- (001)-oriented orthorhombic CZnZr2 surface in Cmcm, 9.1 Å thin film: BEEF-vdW mean density of states in a window of roughly ±0.2 eV centred on E_F 0.672 states/eV per atom
- AuBi2Y, film, in (101) orientation,, approximately 8 Å in thickness, {112}-oriented in the parent tetragonal frame, phosphorus in place of the outermost bismuth: HSE06 mean density of states in a window of roughly ±0.2 eV centred on E_F 0.369 states/eV per atom
- (10-11)-oriented hexagonal uranium diboride surface in P6/mmm, 11.0 Å thin film: PBEsol mean density of states in a window of roughly ±0.2 eV centred on E_F 1.254 states/eV per atom
- (110)-oriented monoclinic Cu7Rh3 surface in C2/m, 14.1 Å thin film: HSE06 mean density of states in a window of roughly ±0.2 eV centred on E_F 0.461 states/eV per atom
- (100)-oriented tetragonal AsCaHMn surface in P4/nmm, 3.8 Å thin film: r2SCAN mean density of states in a window of roughly ±0.2 eV centred on E_F 0.274 states/eV per atom, spin polarisation near the Fermi level -4.25 %, maximum spin magnetic moment on a single atom 3.684 μB
- (110)-oriented monoclinic Li8Pb3 surface in C2/m, 12.1 Å thin film: optB86b-vdW mean density of states in a window of roughly ±0.2 eV centred on E_F 0.274 states/eV per atom
- PtRh, film, in (10-11) orientation,, slab thickness ca. 9 Å, Miller indices {533} in the underlying cubic lattice, Ag substitution at the outermost Pt positions: r2SCAN mean density of states in a window of roughly ±0.2 eV centred on E_F 1.492 states/eV per atom
- (11-20)-oriented rhombohedral Hf2N2Zr surface in R3m, 11.2 Å thin film: r2SCAN mean density of states in a window of roughly ±0.2 eV centred on E_F 0.528 states/eV per atom
- Y2Ni3 in Cmce, (110) surface, 8.8 Å film: MS0 mean density of states in a window of roughly ±0.2 eV centred on E_F 0.790 states/eV per atom
- (0001)-oriented rhombohedral indium(III) telluride surface in R-3c, 13.3 Å thin film: HSE06 mean density of states in a window of roughly ±0.2 eV centred on E_F 0.262 states/eV per atom
- WRh3 in Pmmn, (100) surface, 8.6 Å film: HSE06 mean density of states in a window of roughly ±0.2 eV centred on E_F 0.753 states/eV per atom
- (110)-oriented tetragonal GaHf5Mn4 surface in P4/mmm, 4.5 Å thin film: HISS mean density of states in a window of roughly ±0.2 eV centred on E_F 0.391 states/eV per atom, spin polarisation near the Fermi level 5.75 %, maximum spin magnetic moment on a single atom 4.064 μB